{"compound": "orthorhombic DyCo(CN)₆·4H₂O", "space_group": "Cmcm", "method": "r2SCAN+rVV10", "r.m.s. amplitude of vibration of dysprosium parallel to the a axis at 298 K [Å]": 0.090, "√⟨u_b²⟩ of Dy at 298 K [Å]": 0.097, "Dy c-axis RMS displacement at 298 K [Å]": 0.087, "r.m.s. amplitude of vibration of cobalt parallel to the a axis at 298 K [Å]": 0.089, "√⟨u_b²⟩ of Co at 298 K [Å]": 0.091, "Co c-axis RMS displacement at 298 K [Å]": 0.089}